Computed values

* niningerite (MgS), anion: S: HSE hydrolysis energy (forming H2S) -0.26 eV per H₂O
* Sc5S2 (C2/c), anion: S: r²SCAN hydrolysis energy (forming H2S) -2.81 eV per H₂O
* Ag8Cu8Hg7MnGe8S32 (I-4), anion: S: r²SCAN hydrolysis energy (forming H2S) 0.08 eV per H₂O
* LiBaBS3 (P21/c), anion: S: r²SCAN hydrolysis energy (forming H2S) -1.04 eV per H₂O